Calculations on CrV(PO4)2 (space group P1, No. 1) with r2SCAN+U yield a mean Bader charge on chromium atoms of 1.99 e, a mean Bader charge on vanadium atoms of 2.06 e, a mean Bader charge on phosphorus atoms of 3.90 e and a mean Bader charge on oxygen atoms of -1.48 e.